tin(IV) oxide (SnO₂) (space group Pnma, #62), (001) slab, 11.3 Å thin film by rigid-ion Morse (force field) → surface energy 1.29 J/m²
LuAgTe2 (space group P-421m), (100) surface, 3.4 Å film by r2SCAN+SOC (remark: doubtful: it includes the strain energy of another functional's geometry) → surface energy 0.58 J/m²
Mo₆NbTaTi (space group Fmm2, #42), (110) slab, 8.6 Å thin film by r2SCAN+SOC (remark: doubtful: it includes the strain energy of another functional's geometry) → surface energy 3.05 J/m²
In₂Ba₃O₄S₂ (space group I4/mmm, #139), (101) slab, 12.7 Å thin film by DFT (PBEsol) → surface energy 0.73 J/m²